Crystal; Space group; System; Theory; Average volume per atom [Å3/atom]
BiSbTe2; No. 156; +2.4% [1-100] uniaxial strain; LDA; 33.0
InV3Li2O8; No. 12; -; PBE+U; 11.6
Fe4B3; No. 15; -; PBEsol; 8.3
ordered Sn0.5Si1.5GeC; No. 38; external pressure of 1.5 GPa; PET-OMAD-S (machine-learned potential); 16.1